Calculated properties

With optB88-vdW, we obtain for AgCu2Al (space group Pmm2) a computed Eg of 0.0 eV.
With PBEsol+DMFT, we obtain for NbW3CN3 (space group Amm2) a computed Eg of 0.0 eV.